DFT results

compound; space group; case; method; result
CuScS2; P3m1; -; r²SCAN+rVV10; "density 4.00 g/cm³; energy above competing phases -30 meV/atom; cohesive energy 5.13 eV/atom"
Sc6MgNi2; Immm; -; PBEsol+DMFT at 600 K with a fixed double counting, paramagnetic; "paramagnet's gap by DMFT 0.0 eV; mass enhancement by DMFT 1.02; electronic heat capacity coefficient γ by DMFT, per formula unit 28.7 mJ/(mol K²); largest instantaneous local moment along one axis by DMFT 1.00 μB; paramagnet's largest lasting local moment along one axis by DMFT 0.03 μB"
rock-salt TmN; -; -; r2SCAN; "shear modulus 149 GPa; Young's modulus 354 GPa"
Y2O2Te; I4/mmm; -; AFQMC on cohesion (against r²SCAN); correction by AFQMC to the cohesive energy 0.11 eV per atom
NiSO4; Cmcm; double counting: following, bands: r2scan, kelvin: 600; r²SCAN+DMFT at 600 K, paramagnetic; "gap of the paramagnet by DMFT 5.9 eV; paramagnet's largest lasting local moment along one axis by DMFT 1.89 μB; largest instantaneous local moment along one axis by DMFT 1.92 μB"
RbAlBr6; P1; -; G0W0 from r²SCAN; calculated excess of the least direct gap over the band gap by G0W0, before the exciton 0.05 eV
TiAlSi; Cmcm; -; r2SCAN; "density 3.83 g/cm³; energy above competing phases 55 meV/atom; cohesive energy 4.82 eV/atom; states at Fermi level 0.37 per eV per atom"
MnGe; P63/mmc; -; r2SCAN; "shear modulus 42 GPa; Young's modulus 110 GPa"